Calculated properties

CaMoF6 in Fm-3m
functional: r2SCAN+U
computed direct gap Eg^dir: 1.95 eV